Computed values

With r2SCAN ΔSCF on r2SCAN+rVV10 geometries, we obtain for an O atom (bonded to C; one of 4 alike) of intact adsorbed Mo(CO)6 on fluorinated monoclinic HfO2(001), with 7.6 bridging F per nm² (coverage 0.95 per nm²) (remark: its lab check passed, but had no case like this; one of several forms of this termination; the surface is metastable, as it has a lower form) a core-level O 1s binding energy (from the vacuum level of the adsorbate-free surface, calibrated to one measured line) of 539.90 eV, a core-level O 1s binding-energy shift (relative to the substrate's own line) of 3.46 eV, an initial-state part of the O 1s shift (relative to the substrate's own line) of 2.55 eV and a final-state (screening) part of the O 1s shift (relative to the substrate's own line) of 0.91 eV.

Calculations on an O atom (in C3H7O2V; bonded to V) of the adsorbed product of the step O-H* + O-VO(OiPr)2* → (O)2VO(OiPr)* + iPrOH (earlier: VO(OiPr)3 binds at O-H and loses OiPr as iPrOH) on amorphous SiO2 with 4.1 OH per nm² (coverage 0.69 per nm²) with HSE06 ΔSCF on r2SCAN+rVV10 geometries (remark: its lab check passed, but had no case like this; one small patch, and a learned potential made the glass; the surface is metastable, as it has a lower form; the product may have lower forms) yield a core-level O 1s binding energy (from the vacuum level of the adsorbate-free surface, calibrated to one measured line) of 537.42 eV and a core-level O 1s binding-energy shift (relative to the substrate's own line) of -0.74 eV.